Compound, Symmetry, Case, Method, Remark, Result
La1 Si2, I41/amd, Si self-interstitial (Si_{i}), r²SCAN, not checked against measurements; a lower path may exist, migration volume ΔV_m along [001] 12.9 Å3; attempt frequency ν* along the c axis (Vineyard) 3.0 THz; unstable-mode frequency (magnitude) at the saddle point for diffusion along [001] 1.5 THz
Mo3 Si1, Pm-3n, Mo self-interstitial (Mo_{i}), r²SCAN, not checked against measurements; its lowest form is Mo on Si's site plus Si interstitial, ΔV_m 1.3 Å3; attempt frequency from Vineyard theory 1.4 THz; absolute value of the saddle-point imaginary phonon frequency 3.0 THz
Al5W, P6322, Al-W divacancy, r²SCAN, not checked against measurements; a lower path may exist; uses lower magnetic states in which it wasn't relaxed, activation volume of migration in the basal plane 4.3 Å3; harmonic TST attempt frequency (Vineyard) for basal-plane hops 250 THz; modulus of the saddle-point imaginary phonon frequency for migration perpendicular to the c axis 2.4 THz
Al3 Zr4, P6/mmm, zirconium-on-aluminum-site plus aluminum monovacancy pair, r²SCAN, not checked against measurements; a lower path may exist; uses lower magnetic states in which it wasn't relaxed, migration volume ΔV_m along [001] 22.2 Å3; attempt frequency ν* along the c axis (Vineyard) 50 THz; unstable-mode frequency (magnitude) at the saddle point for diffusion along [001] 2.0 THz
Ru, P63/mmc, vacancy (Va_{Ru}), r²SCAN, not checked against measurements, activation volume of migration in the basal plane 2.6 Å3; harmonic TST attempt frequency (Vineyard) for basal-plane hops 32 THz; modulus of the saddle-point imaginary phonon frequency for migration perpendicular to the c axis 4.6 THz
Al1 Au1, P21/m, "aluminum-on-gold-site plus gold monovacancy pair, cell with β = 92°", r²SCAN, not checked against measurements; a lower path may exist; the path runs obliquely to this direction, migration volume V_m across (001) 5.3 Å3; Vineyard effective frequency ν* across (001) 17 THz; magnitude of the saddle's imaginary frequency across (001) 1.4 THz
YSi, Cmcm, Si on Y's site paired with one Y vacancy, r²SCAN, not checked against measurements; a lower path may exist, migration volume along a 5.0 Å3; attempt frequency for hops along the a axis (Vineyard theory) 15 THz; absolute value of the saddle-point imaginary phonon frequency for diffusion along a 1.5 THz
Al2 Ca1, Fd-3m, aluminum–calcium divacancy, r²SCAN, not checked against measurements, ΔV_m 2.8 Å3; attempt frequency from Vineyard theory 12 THz; absolute value of the saddle-point imaginary phonon frequency 3.5 THz